We ran r2SCAN+rVV10 with HSE06 band edges on P6₃22 BaAl₂O₄(0001) grown on P3̄m1 TiS₂(0001) and found that its valence band step from the substrate to the film is -0.758 eV and its conduction band step from the substrate to the film is 4.26 eV.
When I4/mmm SrO₂(001) covered by P6₃/mmc Ti(0001) is calculated with r2SCAN+rVV10 (remark: this method failed a lab check: work of separation), the interfacial work of separation is 8.55 J/m².
When Pnnm RuSb₂(010) covered by R3̄m Bi₂Te₃(0001) is calculated with r2SCAN+rVV10, the interfacial work of separation is 0.301 J/m², the shortest interfacial contact distance is 3.10 Å and the interface dipole Δ is -0.230 eV.
When Pm3̄m PbTiO₃(100) grown on P4mm BaTiO₃(100) is calculated with r2SCAN+rVV10 with HSE06 band edges, the valence band step from the substrate to the film is 0.669 eV and the conduction band step from the substrate to the film is 0.0913 eV.
We ran r2SCAN+rVV10 with HSE06 band edges on I4/mmm Sr₃Ti₂O₇(001) grown on F4̄3m ZnS(100) and found that its valence band step from the substrate to the film is -0.924 eV and its conduction band step from the substrate to the film is -0.876 eV.
When R3̄c Al₂O₃(011̄2) covered by Pnma NiGe(001) is calculated with r2SCAN+rVV10 (remark: this method failed a lab check: work of separation), the interfacial work of separation is 0.898 J/m².
When Pmc2₁ AlInN₂(100) [wurtzite (11-20)] grown on F4̄3m InP(110) is calculated with r2SCAN+rVV10 with HSE06 band edges, the valence band step from the substrate to the film is -1.20 eV and the conduction band step from the substrate to the film is -0.0650 eV.
We ran r2SCAN+rVV10 with HSE06 band edges on R3̄m Bi₂Te₂Se(0001) grown on P3̄m1 Ag₂BaS₂(0001) and found that its valence band step from the substrate to the film is -0.285 eV and its conduction band step from the substrate to the film is -1.98 eV.
We ran r2SCAN+rVV10 on F4̄3m InAs(100) covered by Fm3̄m YSe(100) and found that its shortest interfacial contact distance is 2.83 Å and its interface dipole Δ is -1.34 eV.
When R3̄m CuGaO₂(011̄2) grown on C2/m Ga₂O₃(100), lattice match 2 is calculated with r2SCAN+rVV10 with HSE06 band edges, the valence band step from the substrate to the film is 2.60 eV and the conduction band step from the substrate to the film is 0.870 eV.
We ran r2SCAN+rVV10 on P4/nmm WO₃(001) covered by P6₃/mmc Ta₂GaC(0001) (remark: this method failed a lab check: work of separation) and found that its interfacial work of separation is 2.76 J/m².
When a Fm3̄m Pb(100)/R3̄c TeO₃(112̄0) stack, lattice match 2 is calculated with r2SCAN+rVV10 with HSE06 band edges (remark: this method failed a lab check: a barrier's change between two metals on one substrate), the barrier height ΦBn is -0.248 eV and the barrier height ΦBp is 3.39 eV.
We ran r2SCAN+rVV10 on Pm-3n W(100) on Pmc21 ScAlN2(010) [wurtzite (10-10)] and found that its shortest interfacial contact distance is 1.93 Å and its interface dipole Δ is 2.25 eV.
When an I4/m Nb₄N₅(100)/Pmn2₁ Ag₃PS₄(100) stack is calculated with r2SCAN+rVV10 with HSE06 band edges (remark: this method failed a lab check: a barrier's change between two metals on one substrate), the barrier height ΦBn is 1.15 eV and the barrier height ΦBp is 1.14 eV.
When P-3m1 PdTe2(0001) on P3121 BaZnO2(0001), fit 2 is calculated with r2SCAN+rVV10 with HSE06 band edges (remark: this method failed a lab check: a barrier's change between two metals on one substrate), the barrier height ΦBn is 2.35 eV and the barrier height ΦBp is 1.63 eV.
We ran r2SCAN+rVV10 on Pbca HfO₂(011) covered by Pmc2₁ AlGaN₂(100) [wurtzite (11-20)], lattice match 2 and found that its interfacial work of separation is 2.16 J/m², its shortest interfacial contact distance is 1.80 Å and its interface dipole Δ is 0.972 eV.
We ran r2SCAN+D4 on cubic GeTe [Fm-3m] and found that its ρ_calc is 6.34 g/cm³. Experiment gives it a density of 6.14 g/cm³ (halite).
When I4/mcm W₅Si₃(110) covered by Im3̄m Na(110) is calculated with r2SCAN+rVV10, the interfacial work of separation is 1.50 J/m², the shortest interfacial contact distance is 2.99 Å and the Φ(film) − Φ(substrate) is -1.80 eV.
When bilayer PtSe₂ is calculated with r2SCAN+rVV10 (remark: this method failed a lab check: work of separation), the work of adhesion is 0.337 J/m².
We ran r2SCAN+rVV10 on Fm3̄m CaO(100) covered by Pm3̄m Ca₃SnO(100) and found that its interfacial work of separation is 0.969 J/m², its shortest interfacial contact distance is 2.29 Å and its interface dipole Δ is 0.838 eV.
When P-3m1 Sb2Te(0001) on F-43m ZnTe(111)A, fit 2 is calculated with r2SCAN+rVV10, the shortest interfacial contact distance is 2.85 Å.
When the 2D heterostructure WSSe/BiTeI is calculated with HSE06 with r2SCAN's spin-orbit shift, the calculated band gap Eg of the bottom layer is 1.17 eV and the calculated band gap Eg of the top layer is 1.90 eV.
When NaPd₄Zn₈ [No. 139] (partner: Mg(0001), face: (1 0 0)) is calculated with r2SCAN+rVV10, the interfacial adhesion work W_adh with Mg(0001) at the r²SCAN+rVV10 level is 2.04 J/m² and the ratio of work of adhesion to work of cohesion for the interface with Mg(0001) (DFT, r2SCAN+rVV10) is 1.439.
We ran r2SCAN+rVV10 on the Al₂SiO₅(101)–Ag(111) interface (remark: this method failed a lab check: a work of adhesion's change between two substrates) and found that its interfacial work of separation is 0.570 J/m², its work of adhesion (capped at twice the metal surface energy) is 0.570 J/m² and its contact angle is 123 °.